First-principles data

formula	space group	functional	remark	result	measured
orthorhombic Al₃In₃P₂Bi₃Sb	Pmm2	DFT (r2SCAN)	-	density 5.688 g/cc; average nearest-neighbor distance 2.600 angstrom; lattice parameter a 4.346 angstrom; lattice constant b 13.30 angstrom; lattice constant c 6.243 angstrom; Bi-site bond length averaged over the 4 nearest neighbours 2.788 angstrom	-
In5BP2As4	P4mm	DFT (r2SCAN)	-	density 6.079 g/cc; average nearest-neighbor distance 2.528 angstrom; lattice parameter a 3.909 angstrom; lattice constant c 16.92 angstrom; B-site bond length averaged over the 6 nearest neighbours 2.516 angstrom	-
rhombohedral Mg₃Cu₂In₂ intermetallic	R3̄m	DFT (r2SCAN)	-	density 5.357 g/cc; average nearest-neighbor distance 2.717 angstrom; lattice parameter a 4.535 angstrom; lattice constant c 22.43 angstrom; Cu-site bond length averaged over the 11 nearest neighbours 2.908 angstrom	-
orthorhombic strontium iridium oxide SrIrO₃	Imma	DFT (r2SCAN)	-	density 8.765 g/cc; average nearest-neighbor distance 2.101 angstrom; lattice parameter a 5.528 angstrom; lattice constant b 7.902 angstrom; lattice constant c 5.688 angstrom; Ir-site bond length averaged over the 6 nearest neighbours 2.025 angstrom	-
rhombohedral barium bismuth hafnium oxide BaBi₂HfO₆	R3	hybrid DFT (HSE06)	-	density 8.444 g/cc; average nearest-neighbor distance 2.181 angstrom; lattice parameter a 6.073 angstrom; lattice constant c 15.33 angstrom; Ba-site bond length averaged over the 6 nearest neighbours 2.681 angstrom	-
monoclinic tungsten hafnium telluride WHfTe₄	Cm	r2SCAN+rVV10	-	density 8.913 g/cc; average nearest-neighbor distance 2.776 angstrom; lattice parameter a 14.61 angstrom; lattice constant b 3.582 angstrom; lattice constant c 6.739 angstrom; lattice parameter β (conventional cell) 112.7 °	-
cubic Mn₃Ga intermetallic	Pm3̄m	DFT (r2SCAN)	-	density 6.891 g/cc; average nearest-neighbor distance 2.714 angstrom; lattice parameter a 3.838 angstrom; Mn-site bond length averaged over the 12 nearest neighbours 2.714 angstrom	Mn3Ga (tetragonal, I4/mmm): density = 7184 kg/m³, or 7.184 g/cm³ (300 K, from X-ray cell)
monoclinic lead aluminum oxide PbAl₂O₄	P2₁/m	hybrid DFT (HSE06)	-	density 6.507 g/cc; average nearest-neighbor distance 1.954 angstrom; lattice parameter a 5.627 angstrom; lattice constant b 3.738 angstrom; lattice constant c 8.029 angstrom; lattice parameter β (conventional cell) 100.7 °	PbAl2O4 (P21): density = 5640 kg/m³, or 5.64 g/cm³
orthorhombic Ni₃PdRu₂GeSi₂	Ama2	DFT (r2SCAN)	-	density 9.153 g/cc; average nearest-neighbor distance 2.334 angstrom; lattice parameter a 7.440 angstrom; lattice constant b 10.11 angstrom; lattice constant c 5.921 angstrom	-
trigonal Co₂Pd intermetallic	P3̄m1	DFT-PBEsol	-	density 10.35 g/cc; average nearest-neighbor distance 2.457 angstrom; lattice parameter a 2.587 angstrom; lattice constant c 6.210 angstrom; Pd-site bond length averaged over the 12 nearest neighbours 2.611 angstrom	-
Cu2PbS3	Cc	DFT-PBEsol	-	density 5.790 g/cc; average nearest-neighbor distance 2.315 angstrom; lattice parameter a 6.750 angstrom; lattice constant b 11.64 angstrom; lattice constant c 6.675 angstrom; lattice parameter β (conventional cell) 109.7 °	-
Ca2CrO4	I4/mmm	DFT (r2SCAN)	-	density 3.974 g/cc; average nearest-neighbor distance 2.002 angstrom; lattice parameter a 3.692 angstrom; lattice constant c 12.03 angstrom; Cr-site bond length averaged over the 6 nearest neighbours 1.887 angstrom	-
rhombohedral barium zirconium nitride BaZrN₂	R3̄m	DFT (r2SCAN)	-	density 6.688 g/cc; average nearest-neighbor distance 2.419 angstrom; lattice parameter a 3.416 angstrom; lattice constant c 18.91 angstrom; Ba-site bond length averaged over the 6 nearest neighbours 2.797 angstrom	-
VMn3Te8	R-3m	rev-vdW-DF2	-	density 6.642 g/cc; average nearest-neighbor distance 2.674 angstrom; lattice parameter a 7.476 angstrom; lattice constant c 19.16 angstrom; V-site bond length averaged over the 6 nearest neighbours 2.695 angstrom	-
trigonal Li₇Ni₂ intermetallic	P3̄1m	DFT (r2SCAN)	-	density 2.134 g/cc; average nearest-neighbor distance 2.581 angstrom; lattice parameter a 4.700 angstrom; lattice constant c 6.752 angstrom; Ni-site bond length averaged over the 12 nearest neighbours 2.644 angstrom	-
TiPt4SSe9	P3m1	r2SCAN+rVV10	-	density 8.086 g/cc; average nearest-neighbor distance 2.509 angstrom; lattice parameter a 3.687 angstrom; lattice constant c 27.40 angstrom; Ti-site bond length averaged over the 6 nearest neighbours 2.539 angstrom	-
tetragonal ordered Ga₀.₂Al₀.₈Sb	I4̄m2	hybrid DFT (HSE06)	-	density 4.459 g/cc; average nearest-neighbor distance 2.669 angstrom; lattice parameter a 4.363 angstrom; lattice constant c 30.78 angstrom; Sb-site bond length averaged over the 4 nearest neighbours 2.670 angstrom	-
triclinic C₇H₆N₄Te₃	P1̄	HSE06+D3	-	density 2.903 g/cc; average nearest-neighbor distance 1.361 angstrom; lattice parameter a 8.370 angstrom; lattice constant b 8.361 angstrom; lattice constant c 9.365 angstrom; mean distance between the Te site and its first-shell neighbors 2.410 angstrom	-
tetragonal lithium titanium zirconium oxide LiTiZr₂O₆	I4/m	DFT (r2SCAN)	-	density 5.453 g/cc; average nearest-neighbor distance 1.941 angstrom; lattice parameter a 5.258 angstrom; lattice constant c 7.341 angstrom; Zr-site bond length averaged over the 4 nearest neighbours 2.188 angstrom	-
orthorhombic zirconium vanadium sulfide ZrVS₂	Pmma	DFT (r2SCAN)	-	density 5.142 g/cc; average nearest-neighbor distance 2.535 angstrom; lattice parameter a 6.593 angstrom; lattice constant b 3.418 angstrom; lattice constant c 5.911 angstrom; V-site bond length averaged over the 6 nearest neighbours 2.526 angstrom	-
hexagonal LaInBi₂ intermetallic	P6/mmm	DFT (r2SCAN)	-	density 8.610 g/cc; average nearest-neighbor distance 3.121 angstrom; lattice parameter a 14.18 angstrom; lattice constant c 4.467 angstrom; In-site bond length averaged over the 2 nearest neighbours 2.739 angstrom	-
monoclinic Ge₂H₆Zn	P2₁/c	r2SCAN+D3(BJ)	-	density 3.020 g/cc; average nearest-neighbor distance 1.631 angstrom; lattice parameter a 4.532 angstrom; lattice constant b 7.529 angstrom; lattice constant c 8.082 angstrom; lattice parameter β (conventional cell) 120.2 °	-
monoclinic niobium vanadium selenide Nb₃VSe₁₀	Pm	r2SCAN+D3(BJ)	-	density 5.190 g/cc; average nearest-neighbor distance 2.371 angstrom; lattice parameter a 8.136 angstrom; lattice constant b 4.909 angstrom; lattice constant c 8.970 angstrom; lattice parameter β (conventional cell) 91.42 °	-
monoclinic Fe₂Pt₃Pd₂ intermetallic	C2/m	DFT-PBEsol	-	density 15.36 g/cc; average nearest-neighbor distance 2.666 angstrom; lattice parameter a 8.964 angstrom; lattice constant b 2.719 angstrom; lattice constant c 8.112 angstrom; lattice parameter β (conventional cell) 95.53 °	-
tetragonal Mn₇Ga intermetallic	I4/mmm	DFT-PBEsol	-	density 8.655 g/cc; average nearest-neighbor distance 2.358 angstrom; lattice parameter a 3.830 angstrom; lattice constant c 11.89 angstrom; mean distance between the Mn site and its first-shell neighbors 2.532 angstrom	-
monoclinic calcium cobalt oxide Ca₂CoO₃	C2/m	DFT-PBEsol	not the ground state	density 4.333 g/cc; lattice parameter a 5.659 angstrom; lattice constant b 9.556 angstrom; lattice constant c 5.661 angstrom; lattice parameter β (conventional cell) 110.5 °; Co-site bond length averaged over the 6 nearest neighbours 2.211 angstrom	-
cubic RuIr₃ intermetallic	Pm3̄m	DFT (r2SCAN)	-	density 19.95 g/cc; average nearest-neighbor distance 2.712 angstrom; lattice parameter a 3.835 angstrom; Ru-site bond length averaged over the 12 nearest neighbours 2.712 angstrom	-
tetragonal ordered Hf₀.₄Zr₀.₆N	I4/mmm	DFT (r2SCAN)	-	density 9.832 g/cc; average nearest-neighbor distance 2.257 angstrom; lattice parameter a 3.221 angstrom; lattice constant c 22.82 angstrom; Zr-site bond length averaged over the 6 nearest neighbours 2.287 angstrom	-
trigonal Cs₃H₂F	P3̄m1	hybrid DFT (HSE06)	-	density 3.768 g/cc; average nearest-neighbor distance 3.119 angstrom; lattice parameter a 4.428 angstrom; lattice constant c 10.89 angstrom; minimum distance from Cs to any other atom 3.069 angstrom	-
tetragonal barium hafnium telluride Ba₅Hf₄Te₁₃	I4/mmm	DFT (r2SCAN)	-	density 6.324 g/cc; average nearest-neighbor distance 2.999 angstrom; lattice parameter a 5.610 angstrom; lattice constant c 51.05 angstrom; mean distance between the Te site and its first-shell neighbors 2.831 angstrom	-
tetragonal HfCo₆Sn intermetallic	P4/mmm	DFT-PBEsol	-	density 10.91 g/cc; average nearest-neighbor distance 2.590 angstrom; lattice parameter a 3.684 angstrom; lattice constant c 7.299 angstrom; Co-site bond length averaged over the 12 nearest neighbours 2.597 angstrom	-
monoclinic strontium aluminum oxide SrAl₂O₄	P2₁/m	hybrid DFT (HSE06)	-	density 4.399 g/cc; average nearest-neighbor distance 1.970 angstrom; lattice parameter a 5.614 angstrom; lattice constant b 3.839 angstrom; lattice constant c 7.339 angstrom; lattice parameter β (conventional cell) 101.1 °	-